With PET-OMAD-S (machine-learned potential), we obtain for a neutral N-on-C antisite (NC) in Hf$_2$CN in P4/mmm (32-atom supercell, referenced to the pure elements) a formation energy of -1.76 eV.
With SevenNet-l3i5+D3(BJ) (machine-learned potential), we obtain for a neutral Sc monovacancy (VSc) in scandium aluminum gallium nitride Sc$_3$Al$_2$GaN$_6$ in R3 (24-atom supercell, referenced to the pure elements) a formation energy of 9.78 eV.
With PBE, we obtain for a neutral B monovacancy (VB) in dinickel boride (Ni$_2$B) in I4/mcm (supercell of 24 atoms, under boron-rich conditions) a formation energy of 1.21 eV.
Calculations on a neutral Si vacancy (VSi) in silicon (Si) in Ia$\bar{3}$ (32-atom supercell, referenced to the pure elements) with GFN1-xTB (tight binding) yield a formation energy of 1.33 eV. In the lab, Si (diamond, Fd-3m) shows a vacancy formation energy of 3.85 eV.
With MACE-MPA-0 (machine-learned potential), we obtain for a neutral Se vacancy in CsSeO4 in I41/amd (24-atom cell, from the pure elements) a formation energy of 0.52 eV.
With r2SCAN+D4+SOC, we obtain for a neutral In-on-Ga antisite (InGa) (site 2 of 2) in indium gallium phosphide InGa$_2$P$_3$ in P6$_3$mc (36-atom supercell, referenced to the pure elements) (remark: doubtful: it includes the strain energy of another functional's geometry) a formation energy of 0.22 eV.
Calculations on a neutral Ti-on-Ga antisite (TiGa) in Ti$_2$GaC MAX phase (32-atom supercell, referenced to the pure elements) with PET-OMAD-S (machine-learned potential) yield a formation energy of 1.30 eV.
Calculations on a neutral W monovacancy (VW) in tantalum tungsten sulfide TaWS$_4$ in P$\bar{6}$m2 (24-atom supercell, referenced to the pure elements) with LDA (remark: doubtful: it includes the strain energy of another functional's geometry) yield a formation energy of 6.41 eV.
With BLYP, we obtain for a neutral La monovacancy (VLa) in lanthanum iridium silicide LaIrSi$_3$ in I4mm (25-atom supercell, referenced to the pure elements) (remark: doubtful: it includes the strain energy of another functional's geometry) a formation energy of 3.23 eV.
Calculations on a neutral S monovacancy (VS) (site 7 of 7) in Ta$_3$NbS$_7$Se in P3m1 (36-atom supercell, referenced to the pure elements) with PET-OMat-S (machine-learned potential) (remark: doubtful: it includes the strain energy of another functional's geometry) yield a formation energy of 2.73 eV.
Calculations on neutral interstitial Cu (Cu$_{\mathrm{i}}$) in indium aluminum phosphide In$_5$Al$_2$P$_7$ in R3m (42-atom supercell, referenced to the pure elements) with r2SCAN+D3(BJ)-ATM (remark: doubtful: it includes the strain energy of another functional's geometry) yield a formation energy of 2.01 eV.
Calculations on a neutral S self-interstitial (S$_{\mathrm{i}}$) in scandium oxysulfide (Sc$_2$O$_2$S) in P6$_3$/mmc (30-atom supercell, referenced to the pure elements) with r²SCAN yield a formation energy of 4.31 eV.
With MACE-MPA-0 (machine-learned potential), we obtain for a neutral Ge monovacancy (VGe) (site 11 of 11) in Ge$_{11}$C in P3m1 (supercell of 36 atoms, under carbon-rich conditions) a formation energy of 1.88 eV.
With vdW-DF2, we obtain for neutral interstitial H (H$_{\mathrm{i}}$) in 4H-germanium (72-atom supercell, referenced to the pure elements) (remark: doubtful: it includes the strain energy of another functional's geometry) a formation energy of 1.66 eV.
Calculations on a neutral Fe-on-Ni antisite (FeNi) in intermetallic Fe$_7$Ni in Cmmm (supercell of 32 atoms, under nickel-rich conditions) with r²SCAN (remark: doubtful: it includes the strain energy of another functional's geometry) yield a formation energy of 0.36 eV.
With r2SCAN+rVV10, we obtain for a neutral O monovacancy (VO) (site 3 of 3) in SnGe$_2$O$_6$ in C2 (36-atom supercell, referenced to the pure elements) a formation energy of 3.43 eV.
With LAK, we obtain for a neutral Br interstitial in K3Cl2Br in P-6m2 (24-atom cell, from the pure elements) (remark: doubtful: it includes the strain energy of another functional's geometry) a formation energy of 0.83 eV.
With PBE, we obtain for a neutral O monovacancy (v$_{\mathrm{O}}$) (site 1 of 3) in calcium metavanadate (CaV$_2$O$_6$) in C2/m (27-atom supercell, referenced to the pure elements) a formation energy of 4.15 eV.
Calculations on a neutral S monovacancy (VS) (site 2 of 3) in Zn$_4$S$_3$Se in P3m1 (32-atom supercell, referenced to the pure elements) with r2SCAN+rVV10 yield a formation energy of 4.29 eV.
With PET-OMat-S (machine-learned potential), we obtain for neutral interstitial C (C$_{\mathrm{i}}$) in intermetallic Ti$_3$MoAl$_8$ in Amm2 (36-atom supercell, referenced to the pure elements) a formation energy of 0.25 eV.
With PBEsol, we obtain for a neutral O interstitial in Hf3P2 in Pnma (40-atom cell, Hf-rich) (remark: doubtful) a formation energy of -4.27 eV.
With SevenNet-0+D3(BJ) (machine-learned potential), we obtain for a neutral F interstitial in MgSiO3 in C2/m (30-atom cell, from the pure elements) a formation energy of 1.37 eV.
Calculations on a neutral W monovacancy (VW) in rubidium tungsten oxide RbW$_2$O$_6$ in Fm$\bar{3}$m (36-atom supercell, referenced to the pure elements) with PBEsol yield a formation energy of 12.69 eV.
With r²SCAN, we obtain for a neutral Si vacancy in beta-Si3N4 in P63/m (42-atom cell, N-rich) a formation energy of 9.16 eV.